First-principles data

| crystal | symmetry | system | theory | remark | result |
|---|---|---|---|---|---|
| tetragonal Ni<sub>2</sub>InAuSn<sub>2</sub> | P-4m2 | at the lattice parameters of Cu<sub>2</sub>InAuSn<sub>2</sub> | DFT (r2SCAN) | - | mean distance to the nearest neighbour 2.690 Å; mean distance from the Ni site to its 8 nearest neighbours 2.694 Å |
| Mg2AuN | R-3m | - | DFT-PBEsol | - | elastic constant C13 67.49 GPa; elastic constant C33 138.4 GPa; elastic constant C44 29.52 GPa; Poisson's ratio (Hill average) 0.328; longitudinal speed of sound in a polycrystal 4.368 km/s; transverse speed of sound in a polycrystal 2.210 km/s |
| tetragonal ReAlGe | P4/nmm | - | r²SCAN-L | - | mean electron effective mass 0.42 m_e |
| rhombohedral LiLuSi<sub>2</sub>O<sub>6</sub> | R-3 | - | DFT-PBEsol | - | hole mass (harmonic mean over directions) 1.688 m_e; shear modulus (Hill average) 94.59 GPa; Young's modulus (Hill average) 234.4 GPa; elastic constant C11 321.4 GPa; elastic constant C12 76.69 GPa; elastic constant C13 46.86 GPa |
| ZrTiZn | I4mm | - | DFT-PBEsol | - | bulk modulus 112 GPa |
| tetragonal Au<sub>2</sub>InO<sub>4</sub> | I4<sub>1</sub>/a | - | DFT-PBEsol | - | formation energy -0.59 eV/atom |
| CuPN2 | I-42d | -1.6% biaxial strain in the (110) plane | DFT-PBEsol | - | lowest optical phonon at the zone centre (negative if imaginary) 112.0 cm⁻¹; mean electronic relative permittivity 6.845; long-wavelength refractive index (mean over directions) 2.616 |
| Ba4Ge3O10 | I4/mmm | - | DFT (r2SCAN) | doubtful | hole mass (harmonic mean over directions) 1.388 m_e |
| tetragonal MgLu<sub>2</sub>SiO<sub>6</sub> | I4/m | - | DFT-PBEsol | - | mean electron effective mass 0.73 m_e |
| monoclinic ZrTiSe<sub>4</sub> | P2/m | uniaxial strain ∥ [010]: -3% | rVV10 | without LO-TO splitting | highest zone-center phonon frequency 272 cm-1 |
| Ta2Se5 | C2/m | - | DFT (r2SCAN) | - | formation energy -0.53 eV/atom |
| trigonal GeSi<sub>2</sub> | P-3m1 | at 0.5 GPa | MS1 | - | volume 20.8 Å³/atom |